Simulation summary

Task: estimate the HSE06-D3(BJ)//r2SCAN+rVV10 result for the reaction O-H* + O-BCl2* → (O)2BCl* + HCl (later ligand exchange; following O-H* + BCl3 → O-BCl2* + HCl; the grafted B is bonded to one O of the surface) on hydroxylated alpha-Al2O3 (0001) surface with 15.3 bridging OH groups per square nanometre (1.37 nm² cell) (remark: r2SCAN+rVV10 missed its lab check on barriers).
Answer: activation energy 0.45 eV, reverse barrier height with respect to the products in their adsorbed state 0.88 eV and effective energy barrier including the desorption step (largest climb from any state to any later state) 0.63 eV

Q: What does r2SCAN+rVV10 give for the reaction Hf-O + H2O → Hf-OH + H-O of one molecule with one Hf-O bond in glassy HfO2 (at the bond with the lowest transition state found) (remark: barely checked against measurements; a learned potential made the glass; probably about 0.2 eV too low, to judge by coupled cluster on molecules; the search is unsure in glasses with a metal; the molecule may have easier ways to react; the attacked bond doesn't fully break)?
A: The activation energy relative to the molecule's lowest-energy state next to the bond is 0.21 eV.

Q: What does r2SCAN+rVV10 give for the reaction C3H7O* → C3H6O + H* at a full inhibitor layer of isopropanol (bound by iPrOH → C3H7O* + ½ H2; 3.8 per nm²) on bare Ru(0001) (1.57 nm² cell) (remark: this method missed its lab check on layers' densities and losses; a higher saddle may lie on the way)?
A: The activation barrier is 0.93 eV.

Task: estimate the ωB97M-V//r2SCAN+rVV10 result for the reaction GeH4(g) + Cl* → H* + GeH3Cl(g) (exchange with a surface group; the two bonds swap partners) at a surface Si atom on Cl-covered Si(110) (1.25 nm² cell) (remark: not checked against measurements; includes the strain of a crowded layer).
Answer: transition-state energy relative to the adsorbed state 2.46 eV, transition-state energy relative to the separated reactants 2.26 eV, reverse barrier height with respect to the products in their adsorbed state 2.75 eV and effective energy barrier including the desorption step (largest climb from any state to any later state) 2.46 eV

Q: What does ωB97M-V//r2SCAN+rVV10 give for the reaction O-H* + MoO2Cl2 → O-MoO2Cl* + HCl on native oxide of molybdenum, modeled as amorphous MoO3 with 4.1 OH per nm² (1.46 nm² cell) (remark: r2SCAN+rVV10 missed its lab check on barriers; from a constrained structure, not a true saddle; one patch of a glass that a learned potential made)?
A: The ΔE‡ (from the adsorbed state) is 1.01 eV and the transition-state energy relative to the separated reactants is 0.32 eV.

Task: estimate the r2SCAN+rVV10 result for the reaction P (adatom) + Ge (top layer) → P (top layer) + Ge (adatom) (an adatom's exchange into the top layer) on clean Ge(001)-2×1 (2.56 nm² cell) (remark: not checked against measurements).
Answer: activation energy 0.66 eV and reverse barrier height Eb,rev 0.79 eV

Q: What does r2SCAN+rVV10 give for the reaction Si-O + H2O → Si-OH + H-O of one molecule with one Si-O bond in glassy ZrSiO4 (at one 1.62 Å bond picked for a low product, with the attacked Si bonded to 4 O, and the leaving O to 1 Si and 2 Zr at angles of 90° and 171° to the bond) (remark: barely checked against measurements; a learned potential made the glass; other bonds change too; probably about 0.2 eV too low, to judge by coupled cluster on molecules; the search is unsure in glasses with a metal; includes the molecule's move from another atom, where it may react more easily; the attacked bond doesn't fully break; a higher saddle may lie on the way)?
A: The activation energy relative to the molecule's lowest-energy state next to the bond is 0.93 eV.

Task: estimate the rev-vdW-DF2//r2SCAN+rVV10 result for the etch step (*O)2Si(OH)2 + HCOOH(g) → (*O)Si(OCHO)(OH)2 + *OH (HCOOH breaking the Si-O back bond; once the site has reacted with 1 H2O) on OH-terminated amorphous SiO2 (4.1 OH nm⁻²) (at the Si that starts bonded to O at 1.61, O at 1.63, O at 1.63 and O at 1.63 Å, whose 1.63 Å bond breaks, 1.45 nm² cell) (remark: r2SCAN+rVV10 missed its lab check on barriers; one patch of a glass that a learned potential made; one site of one small amorphous model; the surface is metastable, as it has a lower form).
Answer: intrinsic activation barrier (referenced to the adsorbed reactants) 1.35 eV, transition-state energy relative to the separated reactants 0.53 eV and back-reaction barrier 0.52 eV